First-principles data

Calculations on Cu2CrS4 [P-42m] (at 600 K) with r2SCAN+rVV10 yield a median group velocity of heat-carrying phonons along the direction of highest thermal conductivity of 2.5 km s⁻¹ and a κ-weighted median phonon lifetime for transport along the most conductive direction of 6.4 ps. With DFT-r2SCAN, we obtain for GeAs2O7 [P-1, no. 2] (absolute temperature 300 K) a median v_g of heat-carrying phonons along the direction of lowest κ of 1.8 km s⁻¹ and a κ-weighted median phonon lifetime for transport along the least conductive direction of 13 ps. Calculations on SbTeI [C2/m, no. 12] (absolute temperature 600 K) with r2SCAN+rVV10 yield a median group velocity of heat-carrying phonons along the direction of highest thermal conductivity of 1.2 km s⁻¹ and a κ-weighted median phonon lifetime for transport along the most conductive direction of 3.6 ps. With DFT-r2SCAN, we obtain for Cs2Al2O(AsO4)2 [P-1] (at 300 K) a median group velocity of heat-carrying phonons along the direction of highest thermal conductivity of 1.5 km s⁻¹ and a κ-weighted median phonon lifetime for transport along the most conductive direction of 2.7 ps. With r2SCAN+rVV10, we obtain for Sr2OI2 [Ibam, no. 72] (absolute temperature 300 K) a median v_g of heat-carrying phonons along the direction of lowest κ of 1.1 km s⁻¹ and a κ-weighted median phonon lifetime for transport along the least conductive direction of 5.1 ps. With DFT-r2SCAN, we obtain for Ba3Cu2O4F2 [I4/mmm] (at 300 K) a median v_g of heat-carrying phonons along the direction of lowest κ of 2.1 km s⁻¹ and a κ-weighted median phonon lifetime for transport along the least conductive direction of 16 ps. With r2SCAN+rVV10, we obtain for HfP2Se6 [R3, no. 146] (absolute temperature 600 K) a median group velocity of heat-carrying phonons along the direction of highest thermal conductivity of 1.5 km s⁻¹ and a κ-weighted median phonon lifetime for transport along the most conductive direction of 11 ps. Calculations on AgGeF6 [P-1] (at 300 K) with DFT-r2SCAN yield a median v_g of heat-carrying phonons along the direction of lowest κ of 1.9 km s⁻¹ and a κ-weighted median phonon lifetime for transport along the least conductive direction of 5.7 ps.